DFT results

| Crystal | Space group | Case | Functional | Remark | Result |
|---|---|---|---|---|---|
| MoFe₄ | No. 87 | - | DFT (PBEsol) | - | density of states within about 0.4 eV of the Fermi level 0.797 states/eV per atom; spin polarisation near the Fermi level 5.59 %; largest spin moment on one atom 2.190 μB |
| Y₆GaAs₂Se₃ | No. 12 | neutral C at an interstitial site (Cᵢ), calculated in a cell of 36 atoms | DFT-LDA | - | density of states within about 0.4 eV of the Fermi level 0.299 states/eV per atom |
| alpha′-Ag₃In | No. 221 | Bi at the In position (BiIn), substitution level 1/8 | DFT-LDA | doubtful | density of states within about 0.4 eV of the Fermi level 0.330 states/eV per atom |
| Ta₅WAl₂C₄ | No. 164 | neutral native Ta interstitial (Taᵢ), calculated in a cell of 48 atoms | N12 | doubtful: the cells may differ in a second way, such as a distortion that only some of them made, so their differences needn't come from the stated change | density of states within about 0.4 eV of the Fermi level 0.334 states/eV per atom |
| Ti3GaO | Cmcm | Nb substituting for Ti (site 2 of 2), 1 in 18 | HSE06 hybrid DFT | - | density of states within about 0.4 eV of the Fermi level 0.426 states/eV per atom |
| D022 TiAl₃ | - | Sc at the Al position (ScAl) (site 1 of 2), substitution level 1/27 | HISS | - | density of states within about 0.4 eV of the Fermi level 0.373 states/eV per atom |
| NbBC | P-6m2 | - | HSE06 hybrid DFT | - | density of states within about 0.4 eV of the Fermi level 0.289 states/eV per atom; highest zone-centre vibration of the computed cell 878.9 cm⁻¹ |
| Sc₃Pt₂Au | No. 123 | neutral antisite Pt on the Au sublattice (PtAu), calculated in a cell of 24 atoms | DFT (PBEsol) | - | density of states within about 0.4 eV of the Fermi level 0.657 states/eV per atom |